{"formula": "Ca₂MgAu₄Ga₃", "sg": "P4̄m2, No. 115", "xc": "LDA", "DOS near E_F (about ±0.4 eV) [states/eV per atom]": 0.444}
{"formula": "HfZn3Al3", "sg": "R-3m", "xc": "HSE06", "DOS near E_F (about ±0.4 eV) [states/eV per atom]": 0.253, "G_VRH [GPa]": 54.72, "VRH-averaged elastic modulus E [GPa]": 134.6, "single-crystal elastic constant C11 [GPa]": 187.7, "single-crystal elastic constant C12 [GPa]": 46.08, "single-crystal elastic constant C13 [GPa]": 33.87}
{"formula": "V₃Cu₂", "sg": "I4/mmm, No. 139", "case": "substitutional Pd impurity at the Cu site, 1 out of 10", "xc": "r²SCAN", "DOS near E_F (about ±0.4 eV) [states/eV per atom]": 0.752}
{"formula": "YB", "sg": "R3̄m, No. 166", "xc": "HISS", "DOS near E_F (about ±0.4 eV) [states/eV per atom]": 0.556}
{"formula": "AuAg₂Sn", "sg": "I4̄m2, No. 119", "case": "substitutional Pt impurity at the Ag site (site 1 of 2), 1 out of 16", "xc": "LDA", "DOS near E_F (about ±0.4 eV) [states/eV per atom]": 0.236}
{"formula": "Sc₃Zn₂In", "sg": "P4/mmm, No. 123", "xc": "vdW-DF-C09", "DOS near E_F (about ±0.4 eV) [states/eV per atom]": 0.748}
{"formula": "HfTaS₂Se₂", "sg": "P3m1, No. 156", "case": "neutral Se monovacancy (next to 3 Hf), 24 atoms per supercell", "xc": "r2SCAN+D3(BJ)", "DOS near E_F (about ±0.4 eV) [states/eV per atom]": 0.480}
{"formula": "In₈GaSn₆", "sg": "R3̄, No. 148", "case": "substitutional Si impurity at the In site (13-fold site), 1 out of 16", "xc": "HSE06", "DOS near E_F (about ±0.4 eV) [states/eV per atom]": 0.401}
{"formula": "LaNiSb", "sg": "P6₃/mmc, No. 194", "case": "substitutional Pb impurity at the Sb site, 1 out of 8", "xc": "r2SCAN+SOC", "DOS near E_F (about ±0.4 eV) [states/eV per atom]": 0.534}
{"formula": "V₃SiC", "sg": "Pnma, No. 62", "xc": "MS-B86bl", "DOS near E_F (about ±0.4 eV) [states/eV per atom]": 0.588}
{"formula": "Sc₆O₄N", "sg": "C2, No. 5", "xc": "HSE06", "DOS near E_F (about ±0.4 eV) [states/eV per atom]": 0.310, "alloy formation enthalpy from the C2/m parent compounds Sc₆N₅ and Sc₆O₅ [meV per atom]": -46.23}
{"formula": "Sc₃SiC", "sg": "Pm3̄m, No. 221", "case": "neutral antisite Si on the C sublattice, 35 atoms per supercell", "xc": "HISS", "DOS near E_F (about ±0.4 eV) [states/eV per atom]": 0.372}
{"formula": "WAs₂ (tungsten diarsenide)", "sg": "C2/m, No. 12", "case": "substitutional Pt impurity at the W site, with 5% platinum", "xc": "HSE06", "DOS near E_F (about ±0.4 eV) [states/eV per atom]": 0.251}
{"formula": "Ni₅Cu₇", "sg": "Pmm2, No. 25", "case": "neutral Ni monovacancy (site 2 of 5), 48 atoms per supercell", "xc": "r²SCAN", "DOS near E_F (about ±0.4 eV) [states/eV per atom]": 0.733, "spin polarisation of the electronic states near the Fermi level [%]": -47.90, "total magnetic moment per cell [μ_B]": 9.046, "largest atomic spin magnetic moment [μ_B]": 0.654}
{"formula": "TaW2N3", "sg": "P3m1", "xc": "LDA", "DOS near E_F (about ±0.4 eV) [states/eV per atom]": 0.615}
{"formula": "A15 trichromium silicide", "case": "substitutional Fe impurity at the Si site, 1 out of 8", "xc": "PBEsol", "DOS near E_F (about ±0.4 eV) [states/eV per atom]": 0.753, "spin polarisation of the electronic states near the Fermi level [%]": -3.41, "total magnetic moment per cell [μ_B]": 1.923, "largest atomic spin magnetic moment [μ_B]": 1.419}